Formula, Case, Method, Remark, Result
"amorphous Si₃N₄ film surface with NH₂ and NH site densities of 4.3 and 4.3 nm⁻², respectively", "reaction [C5H7O2]* + Ru(dmbd)(CO)3 → [C5H7O2]Ru(dmbd)(CO)2* + CO (Ru(dmbd)(CO)3 = tricarbonyl(2,3-dimethylbutadiene)ruthenium) at a full inhibitor layer of acetylacetone (enol) (bound by Hacac + NH2* → C5H7O2* + NH3; 3.4 per nm²), less one molecule per cell,, A = 1.16 nm² per cell", r2SCAN+rVV10, not checked against measurements; an unconfirmed saddle; its edge-sharing tetrahedra may be unusually reactive; one patch of a glass that a learned potential made; the slab has a lower form, energy of the transition state with respect to the separated reactants 1.09 eV; activation barrier relative to the adsorbed state 1.87 eV
elementary step TaF₅* + SiH₃* → TaF₄* + SiH₃F* on Si-terminated TaSi₂(10-12), -, rev-vdW-DF2, this method puts whole depositions too far uphill, ΔE_rxn (species adsorbed separately) -0.38 eV
vapor-phase dissociation of [AlI₃]2 to two AlI₃ molecules, -, ωB97M-V//ωB97X-D3(BJ), not checked against measurements, ΔE_diss(0 K) 1.12 eV
amorphous InGaZnO4, "In atom (neighbours O at 2.04, 2.06, 2.06 and 2.09 Å; nearest metal In at 2.97 Å; 2.52 Å from the defect) at an O vacancy (charge +2; the missing O was bonded to 2 In and 1 Ga; nearest metals Ga at 2.1 Å, In at 2.5 Å, In at 2.5 Å, Ga at 2.6 Å and Ga at 3.3 Å)", HSE06 on r2SCAN geometries, "such values missed their lab check, which had only other elements; a learned potential made the glass", ¹¹⁵In quadrupolar coupling constant C_Q -248 MHz; η (EFG) 0.48
gaseous LuH2, name: lutetium dihydride, CCSD(T)//ωB97X-D3(BJ), not checked against measurements, VIE 6.41 eV; adiabatic ionization energy 6.38 eV; EA_v 1.03 eV; EA_ad 1.15 eV; anion vertical detachment energy 1.19 eV
isolated slab with 8 metal-atom layers built from bulk ferroelectric Pca21 Hf₀.₅Zr₀.₅O₂ in the (110) orientation, "polar axis along c, alternating Hf and Zr planes, 3 H₂O adsorbed per 37 Å² surface cell on each side", r2SCAN+rVV10, not checked against measurements, "vertical distance from cation layer 1 to cation layer 2, counted from the surface and averaged over the upper and lower faces 1.616 Å; vertical distance from cation layer 2 to cation layer 3, counted from the surface and averaged over the upper and lower faces 2.029 Å; vertical distance from cation layer 3 to cation layer 4, counted from the surface and averaged over the upper and lower faces 1.603 Å; vertical distance from cation layer 4 to cation layer 5, counted from the surface and averaged over the upper and lower faces 2.041 Å"
Si-terminated HfSi(210) slab with C₂H₆ adsorbed (bulk axes b < c < a), -, RPBE//rev-vdW-DF2, the same calculation in rev-vdW-DF2 missed its lab check, ΔE_ads (negative for stable adsorption) 0.06 eV; energy of formation from CH₄(g) and H₂(g) 0.89 eV
reaction AlCl₂(OH₂)(g) + e⁻ → AlCl₂⁻(g) + H₂O⁺(g) + e⁻, -, r2SCAN-D4//ωB97X-D3(BJ), not checked against measurements, thermochemical threshold Eth(0 K) 11.12 eV
C in place of one Ti atom 0.2 Å below the TiN(100) surface, C moves off-site on relaxation, BEEF-vdW on rescaled rev-vdW-DF2 geometries, the same calculation in rev-vdW-DF2 missed its lab check on pure metals; a host atom moved far off its site, ΔE for host + CH₄(g) → host with C in place of one Ti + 2 H₂(g) + Ti(s) 5.99 eV
reaction Mo(CH₂CHCH₂)₄* + O* → Mo(CH₂CHCH₂)₃(CH₂CHCH)* + OH* on the Mo(110) surface, -, optB88-vdW//rev-vdW-DF2, this method puts whole depositions too far uphill, ΔE_rxn (species adsorbed separately) -2.99 eV
bare Cu(111), "reaction [C6H6N]* + Hf(OtBu)4 → OtBu* + [C6H6N]Hf(OtBu)3 (Hf(OtBu)4 = tetrakis(tert-butoxo)hafnium) at a full inhibitor layer of aniline (bound by aniline → C6H6N* + ½ H2; 5.4 per nm²), less one molecule per cell,, 1.48 nm² cell", r2SCAN+rVV10, "not checked against measurements; a surface atom is drawn up, over an unknown barrier", ΔE_rxn (separated reactants → adsorbed products) 1.87 eV; overall energy change of reaction from isolated reactants to isolated products 1.67 eV
bare RuAl(110), "surface Ru atom (bonded to 6 Al and 4 Ru, and to O of the adsorbate; 0.1 Å above the adsorbate-free surface's top heavy atom; one of 4 alike) beside intact adsorbed RuO4, coverage 1.00 per nm²", RPBE ΔSCF on r2SCAN+rVV10 geometries, "its lab check passed, but had no case like this; partly dissociated, with a bond stretched by over 18%; at best metastable, as a reacted form is lower", Ru 3d5/2 binding energy shift relative to the substrate peak 0.25 eV